At the r²SCAN+rVV10 level, Cr4MoS4Se8W (Cm) (remark: doubtful: the cells may be in different spin or electronic states, so their differences needn't come from the stated change) shows a theoretical bandgap energy of 0.00 eV. According to LDA (VWN), AlHfPt6 (P4/mmm) has a theoretical bandgap energy of 0.00 eV. According to vdW-DF3-opt1, Mo11Ti (010) (Cmmm) (19.9 Å film) has a theoretical bandgap energy of 0.00 eV. At the HSE level, CeS2 (100) (P4/nmm) (12.0 Å film) shows a theoretical bandgap energy of 0.85 eV.